{"compound": "low-density a-InGaZnO₄ (ρ = 4.75 g/cm³)", "system": "O atom (bonded to 2 In and 2 Zn at 2.00 to 2.25 Å), quenched structure 5, no defects", "method": "r2SCAN with semicore states", "remark": "such values missed their lab check; a learned potential made the glass", "oxygen-17 quadrupolar coupling C_Q [MHz]": -1.90}